crystal & symmetry & case & measured & theory & remark & result \\
\hline
ZrCuAl & P-62m, no. 189 & - & - & PET-OMat-S (machine-learned potential) & - & C44 92.98 GPa; VRH Poisson's ratio 0.284; aggregate compressional wave velocity VP 5.673 km/s; polycrystalline shear wave velocity 3.114 km/s; Debye temperature from elastic wave velocities 404.5 K \\
BaIrRhCu & R3m & (11-20) surface, 4.3 Å film & - & DFT-PBEsol & - & work function Φ 4.09 eV \\
Nb2WSi6 & C222, no. 21 & Al_{Si} center (next to 2 Nb, 9 Si and 3 W), with 4.17% aluminum & - & DFT-r2SCAN & - & cell length a 4.729 angstrom; length of lattice vector b 8.261 angstrom; lattice constant c 6.542 angstrom; ⟨d⟩ from the doped site to its 14 NNs 2.832 angstrom; ΔV_atom/V_atom 0.528 % \\
ordered In0.25Ga0.375Al0.375Sb & P1, no. 1 & Te_{Sb} center (site 6 of 8), 1/16 substitution & - & EV93 & - & calculated largest eigenvalue gap in the neighborhood of the Fermi level 0.416 eV; calculated gap between the highest occupied and lowest unoccupied levels 0.000 eV \\
Sn2PtS5Se & - & neutral Vac_{S} center (site 3 of 5) in a sheet, 27-atom simulation cell & - & HSE12 & doubtful & E_vac − E_VBM 6.30 eV \\
Y5ZrSb6 & C2/m & - & - & PET-MAD-S 1.6 (machine-learned potential) & - & GH 35.70 GPa; isotropic Young's modulus in the Voigt–Reuss–Hill (VRH) scheme 89.92 GPa; VRH Poisson's ratio 0.259; aggregate compressional wave velocity VP 4.254 km/s; polycrystalline shear wave velocity 2.425 km/s; Debye temperature from elastic wave velocities 261.6 K \\
Na2LaSbTe4 & P2/m, no. 10 & - & - & DFT-HSE06 & - & ΔEf -1.05 eV/atom \\
Cu3Sn & P63/mmc & (11-20) surface, 5.5 Å film & - & PET-OMat-S (machine-learned potential) & - & surface energy 0.87 J m-2 \\
CdInAlSe4 & I-4, no. 82 & S_{Se} center, 1/20 substitution & - & DD-RSH-CAM & - & calculated largest eigenvalue gap in the neighborhood of the Fermi level 2.865 eV; calculated gap between the highest occupied and lowest unoccupied levels 2.865 eV \\
IrPtCuAl & F-43m, no. 216 & Pd_{Pt} center, 1/8 substitution & - & r²SCAN+rVV10 & - & energy of substitution 0.18 eV \\
RbAuC2 & P4/mmm & neutral Cu interstitial, 32-atom cell, from the pure elements & - & PET-OMat-S (machine-learned potential) & - & defect formation enthalpy ΔHf 0.76 eV \\
Hf3Rh2CuGaAl2 & Cm, no. 8 & neutral Vac_{Rh} center, 27-atom simulation cell & - & r²SCAN+SOC & - & density of states N(E) averaged over approximately EF ± 0.4 eV 0.332 states/eV per atom \\
SrCaAuAg & - & (110) film, thickness ~8 Å, Hg replacing the outermost Ag atoms & - & MS-PBEl & - & density of states N(E) averaged over approximately EF ± 0.2 eV 0.807 states/eV per atom \\
ordered Ta0.5Nb0.5As0.5P0.5 & Cc, no. 9 & neutral Vac_{Nb} center (site 1 of 2), 32-site supercell, all Δμ = 0 relative to the elemental phases & - & DFT-r2SCAN & - & defect formation enthalpy ΔHf 4.14 eV \\
V3Mo2Pd & P4/mmm & neutral Pd vacancy, 24-atom cell & - & vdW-DF-cx & - & density of states N(E) averaged over approximately EF ± 0.4 eV 1.010 states/eV per atom \\
Sc4Pt2AgZn & R-3m, no. 166 & neutral Vac_{Zn} center, 32-site supercell, all Δμ = 0 relative to the elemental phases & - & DFT-HSE06 & doubtful: it includes the strain energy of another functional's geometry & defect formation enthalpy ΔHf 0.79 eV \\
Zr2O & P4_2/mnm, no. 136 & (001)-oriented surface, 9.8 Å thin film & - & SevenNet-0 (machine-learned potential) & - & surface energy 1.42 J m-2 \\
SiN & Pnnm, no. 58 & - & SiN (phase not stated): refractive index 2.2 (at 1550 nm, LPCVD film, nominal composition) & HSE06+BSE & - & BSE refractive index at 589 nm 2.379 \\
LiHTe & Pmc2_1, no. 26 & (110)-oriented surface, 11.2 Å thin film & - & PBEsol+D3(BJ) & - & calculated minimum direct band gap 2.222 eV \\
ordered ZrRhSb0.25As0.75 & P-43m, no. 215 & - & - & DFT-PBEsol & - & average ε∞ 16.80; n∞ (orientational average) 4.099; Δn (ne − no) 0.000 \\
RhIrPt2 & F222, no. 22 & - & - & DFT-r2SCAN & - & polycrystalline shear wave velocity 2.600 km/s; Debye temperature from elastic wave velocities 354.3 K \\
Y8GaSb3Te4 & R-3m, no. 166 & - & - & DFT-HSE06 & - & density of states N(E) averaged over approximately EF ± 0.4 eV 0.241 states/eV per atom \\
RhAl3S6 & R-3, no. 148 & - & - & DFT-HSE06 & - & calculated electronic band gap 2.03 eV \\
CdHg3Te4 & P-4m2 & Zn substituting for Hg (site 2 of 2), 1 in 12 & - & DFT-HSE06 & doubtful: it includes the strain energy of another functional's geometry & energy of substitution -0.61 eV \\